Formula  Symmetry  Functional  Result  lab value
Sc2BN  Cmcm  DFT (r2SCAN)  ΔE_f -1.37 eV per atom  -
Ir2S3  Pbcn  DFT (r2SCAN)  volumetric mass density 10.10 g/cm^3; energy relative to competing phases -18 meV atom⁻¹; E_coh 5.13 eV per atom  density 10.2 g/cm³, cohesive energy 5.06 eV per atom
Hf6Be15B8  Fm-3m  DFT (r2SCAN)  ΔE_f -0.22 eV per atom  -
K2PdP2  Cmcm  DFT (r2SCAN)  ΔE_f -0.43 eV per atom  -
Li4IrH3  P-3m1  DFT (r2SCAN)  ΔE_f -0.38 eV per atom  -
Mg3Ag12Cd3Al2  R32  DFT (r2SCAN)  width of the photon-energy interval showing hyperbolic behaviour 0.00 eV; chroma √(a*² + b*²) 1; perceptual lightness L* 91; a* value 0.00; CIELAB b* 1; lowest plasma energy ħω_p over all polarisations 4.14 eV  -
Na2BaWO5  Imm2  DFT (r2SCAN)  calculated energy band gap 3.28 eV  -
chalcopyrite lithium indium disulfide  -  DFT (r2SCAN)  calculated energy band gap 2.71 eV  LiInS2 (Pna21): band gap 3.56 eV (298 K)
TlAsS2  R-3m  r2SCAN+rVV10  ΔE_f -0.23 eV per atom  -
TeIBr  P2_1/m  DFT (r2SCAN)  ΔE_f -0.17 eV per atom  -
CsZnPS4  I222  hybrid DFT (HSE06)  calculated energy band gap 3.90 eV  -
RbLuSn2O6  C2/m  DD-r2SCANH with spin-orbit coupling  calculated energy band gap 5.82 eV  -
NaCaCu2O4  Amm2  r2SCAN+rVV10  ΔE_f -1.56 eV per atom  -
LiNiAl2  R-3m  DFT (r2SCAN)  ΔE_f -0.39 eV per atom  -
Zr2Zn  I4/mmm  DFT (PBEsol)  net magnetization 0.00 Bohr magnetons per atom  -
Li2CaGe2  I4/mmm  DFT (PBE)  ΔE_f -0.46 eV per atom  -
SrHfSeS2  Pnma  an optimally tuned hybrid (PBE-based)  tuned short-range exact-exchange admixture 35.0 %; quadratic spread of the Wannier function used to tune the functional 2.65 Å²  -
CsTiO(BO3)  P3  DFT (r2SCAN)  volumetric mass density 3.90 g/cm^3; E_coh 6.06 eV per atom  -
Th2Pd2P  I4/mmm  r2SCAN+rVV10  V/N 22.6 A^3/atom  -
Sc2RhIr  Fm-3m  DFT (PBEsol)  ΔE_f -1.02 eV per atom  -
Zr5CdPb3  P6_3/mcm  PBEsol, Reuss's bound at 300 K  PBEsol Reuss bulk modulus K_R at room temperature 103.8 GPa  -
NaIrSnH6  F-43m  DFT (r2SCAN)  electronic dielectric permittivity ε_el (r2SCAN meta-GGA) 6.09  -
Ca4GeO6  R-3c  DFT (r2SCAN)  ΔE_f -2.87 eV per atom  -
Pb2MgF6  Aea2  DFT (r2SCAN)  V/N 13.8 A^3/atom  -